| Formula | Space group | System | Method | Remark | Result |
|---|---|---|---|---|---|
| AsSbBrCl2I3 | - | atomically thin sheet | r2SCAN | doubtful | EA 3.86 eV |
| tetragonal ordered In0.25Ga0.75Te | I-42m | - | LDA | doubtful: it includes the strain energy of another functional's geometry | formation energy referenced to the I4/mcm phases of InTe and GaTe 28.27 meV per atom |
| monoclinic AlIn2ScN4 | C2/m | neutral aluminum on the indium site, supercell size: 32 atoms, reference: pure elements | PBE | doubtful: it includes the strain energy of another functional's geometry | energy of formation -2.87 eV |
| Sr2HfZrO6 | R3m | - | PBE | - | cell volume per atom 14.4 Å3/atom |
| (110) zinc-blende SnC surface | - | 7.2 Å film with H-terminated surfaces | PBE | - | z_max − z_min of the non-H nuclei in the slab 5.379 Å; minimum interatomic distance excluding H atoms 2.178 Å |
| In2Al3Sb5 | Cm | neutral In-on-Al antisite (site 1 of 3), 30-atom cell, from the pure elements | PBE | - | energy of formation 0.06 eV |
| orthorhombic ordered Sn0.5Ge0.5O2 | Pnc2 | - | LDA | doubtful: it includes the strain energy of another functional's geometry | formation energy referenced to the Pbcn phases of SnO2 and GeO2 35.61 meV per atom |
| HfWTi2O8 | Cmm2 | - | PBE+U | - | electronic density of states near the Fermi level (within about 0.4 eV) 0.231 states/eV per atom; near-E_F spin polarization 44.46 %; maximum local spin moment 0.718 μ_B |
| BaSrNb2O6 | Fm-3m | - | PBEsol | - | electronic density of states near the Fermi level (within about 0.4 eV) 0.239 states/eV per atom |
| In2CdSnO4 | Pmm2 | neutral In-on-Sn antisite, 32-atom cell, from the pure elements | PBEsol | - | energy of formation 0.07 eV |
| monoclinic Ti2Cl3I2Br | Pm | - | PBE+D2 | - | magnetization M 0.00 μB per atom |
| HfTi2VO8 | P2/m | neutral Li interstitial, 24-atom cell, from the pure elements | PBEsol | - | energy of formation -2.06 eV |